Computed values

NH2/H-terminated AlN(10-10) (one NH2 on each top-layer Al, one H on each top-layer N), Al atom (bonded to 3 C, and to N of the surface) of intact adsorbed AlMe3, coverage 1.08 × 10¹⁴ cm⁻² by HSE06 ΔSCF on r2SCAN+rVV10 geometries (remark: its lab check passed, but had no case like this; its calibration, in a metal, may not carry over) -> core-level Al 2p3/2 binding energy (from the vacuum level of the adsorbate-free surface, calibrated to one measured line) 76.17 eV